DFT results

monoclinic ordered Hf0.5Ti0.5Te2 (P2/m, No. 10), lutetium-on-hafnium substitution, 1 out of 4 by SG4 (remark: doubtful: it includes the strain energy of another functional's geometry) → ΔE_sub -0.43 eV